Simulation summary

Compound & Case & Functional & Remark & Result \\
\hline
freestanding (001)-oriented ZrO₂ thin film 2 cation layers thick, cut from the ferroelectric orthorhombic Pca2_1 phase & polar axis [001], no adsorbates, faces labeled by the initial (as-cut) polarization direction & r2SCAN on r2SCAN+rVV10 geometries & not checked against measurements & bulk energy of the parent phase with respect to monoclinic P21/c bulk 50.0 meV per cation \\
a free-standing (111) film of 8 cation layers cut from polar orthorhombic (Pca21) HfO2 & polar axis c, with 4 × (O replaced by 2 F) on each face per 45 Å² cell & r2SCAN on r2SCAN+rVV10 geometries & not checked against measurements & bulk energy of the parent phase with respect to monoclinic P21/c bulk 61.7 meV per cation; electron potential energy in vacuum outside the positive polar surface minus that outside the negative one -2.36 eV \\
slab model of the monoclinic Hf₀.₅Zr₀.₅O₂ (001) surface (P21/c, free-standing, 2 cation layers) & lateral cell dimensions optimized, areas counted as cut, Hf and Zr on alternating atomic planes, nothing adsorbed & LDA on r2SCAN+rVV10 geometries & not checked against measurements & bulk energy of the parent phase with respect to monoclinic P21/c bulk 0.3 meV per cation \\